According to PBEsol, Sn at the Ga position in Ga$_{2}$S$_{2}$Te in I4$_{1}$md (1 out of 12) has a net spin moment of the cell of 1 μB and a largest spin moment on one atom of 0.179 μB.
At the LDA level, a neutral Zr vacancy (6-fold site) in Zr3N4 in I41/amd (28-atom cell) shows a net spin moment of the cell of 2.01 μB and a largest spin moment on one atom of 0.356 μB.